Simulation summary

* CaNi5P3 (No. 63): r2SCAN meta-GGA CIELAB lightness L* 78, CIELAB a* (+ red, − green) -4, CIELAB b* 8, chroma (C*_ab) 8
* V3Au (Cmmm): r2SCAN meta-GGA CIELAB lightness L* 80, CIELAB a* (+ red, − green) 2, CIELAB b* 2, chroma (C*_ab) 2